Simulation summary

1. SiC in P63mc, single Shockley stacking fault (3,1) on (0001), 4H polytype, Zhdanov numbers counted towards the Si face, under 3% compressive strain along the plane's normal, counting the work against that constant stress: r2SCAN (remark: not checked against measurements) planar fault energy 18.0 mJ/m²
2. ZnSe in F-43m, coherent twin boundary on (111), a rotation twin: HSE06 on r²SCAN geometries (remark: not checked against measurements) planar fault energy 6.4 mJ/m²
3. aluminium arsenide in F-43m, intrinsic stacking fault (ISF) on (111), stretched by 3% perpendicular to the plane, with the work term for that constant stress included: PBEsol on r²SCAN geometries (remark: not checked against measurements) planar fault energy 11.2 mJ/m²
4. zinc monosulfide in P63mc, (0001) I3 (T2) stacking fault: r2SCAN (remark: not checked against measurements) planar fault energy -13.8 mJ/m², unrelaxed fault energy -13.4 mJ/m²